{"formula": "hydroxyl-terminated wurtzite ZnO(0001) with bridging OH at a surface density of 5.6 nm⁻²", "case": "surface Zn atom (bonded to 4 O; 1.3 Å below the adsorbate-free surface's top heavy atom) beside adsorbed atomic O, areal coverage of 0.92 per square nanometer", "xc": "r2SCAN ΔSCF on r2SCAN+rVV10 geometries", "remark": "the slab has an unscreened polarization field; the slab's own field lowers the top's lines by roughly 0.2 eV against the substrate's; a bond of the surface opens", "Zn 2p3/2 binding energy shift relative to the substrate peak [eV]": 0.72, "initial-state contribution to the Zn 2p3/2 core-level shift relative to the substrate peak [eV]": 0.50}